Computed values

| formula | system | theory | remark | result |
|---|---|---|---|---|
| Si(100)-(2×1), with one OH and one H on each dimer, and every OH on the same side of the row | band of the N-C stretch of CH2 bonded to C and N (mixed with the N-C stretch of CH3 bonded to N; the higher in wavenumber of 2 such; 2 modes per cell) at the reacting site after the step O-H* + Hf(NEtMe)4 → O-Hf(NEtMe)3* + HNEtMe, 1.2 nm² cell | GGA-PBEsol | not checked against measurements; the product may have lower forms | infrared intensity per cell for polarization perpendicular to the surface 28 km/mol |
| α-cristobalite SiO$_2$(101) slab bearing 4.9 single silanols (≡Si-OH) per square nanometer of surface | band of the Hf-O stretch of OH bonded to Hf (mixed with the bend of OH bonded to Hf; one mode per cell) at the reacting site before the step O-HfCl(OH)2* + H2O → O-Hf(OH)3* + HCl (earlier: HfCl4 binds at O-H and loses Cl as HCl, then H2O replaces the grafted group's Cl with OH, releasing HCl (twice)), lateral cell size 1.6 nm² | GGA-PBEsol | not checked against measurements; rough, from few k-points | infrared intensity per cell, sum of the two in-plane polarizations 56 km/mol |
| β-Si$_3$N$_4$(0001) with 6.0 NH$_2$/nm² and 6.0 NH/nm² | band of the rock of NH2 bonded to Si (6 modes per cell) at the reacting site before the step N-H* + HfBr4 → N-HfBr3* + HBr, lateral cell size 1.5 nm² | GGA-PBEsol | not checked against measurements; rough, from few k-points | infrared intensity per cell, sum of the two in-plane polarizations 1100 km/mol |